Computed values

* iron(II) orthogermanate (Fd-3m): r²SCAN+U, Reuss's bound at 300 K r2SCAN+U Reuss bulk modulus B_R at 300 K 179.7 GPa [measured: bulk modulus 196 GPa]